conversion of Si(OH)2(CH3)(OSiH3) and HCl to SiCl(OH)2(CH3) and SiH3(OH) in an aqueous medium, undissociated molecules at 1 mol/L in pure water, no explicit solvent; LC-ωPBE-D3(BJ)/SMD//B3LYP-D4 (remark: checked against only a few measurements); ΔG_rxn at 25 °C 8.3 kJ mol⁻¹
aqueous reaction HOOCCOOH + Zn(OH)(OIn(OH)2(H2O))(H2O)2 → In(OH)2(OC(O)(C(O)(OH)))(H2O) + Zn(OH)2(H2O)2, undissociated molecules at 1 mol/L in pure water, no explicit solvent; ωB97M-V/SMD//B3LYP-D4 (remark: checked against only a few measurements); ΔG_rxn at 25 °C 17.1 kJ mol⁻¹; electronic energy difference ΔE_el (products minus reactants) 37.2 kJ mol⁻¹